Computed values

[r2SCAN ΔSCF on r2SCAN+rVV10 geometries] Si0.5Ge0.5(100)-p(2×2) (clean, asymmetric-dimer model), C atom (in C2H5Zn; bonded to 3 H and C) of reacted ZnEt2 (split into C2H5Zn (on Ge) and C2H5 (on Si)), surface coverage 0.82 nm⁻² (remark: its lab check passed, but had no case like this; one random arrangement of the alloy; other products may be lower): C 1s binding energy (referenced to the vacuum level of the adsorbate-free surface, calibrated to one measured line) = 289.44 eV